Calculations on the gas-phase silylation YCp3 + SiH4 → Y(SiH3)Cp2 + CpH with ωB97X-D3(BJ) yield an Y-Si distance (new bond, first product) of 2.86 Å, a MBO of the newly formed Y–Si bond in product 1 of 0.82, a q_Y (Hirshfeld, product 1) of 0.55 e, a newly formed H–C bond distance in product 2 of 1.11 Å and a Mayer bond order of the new H-C bond in the second product of 0.92.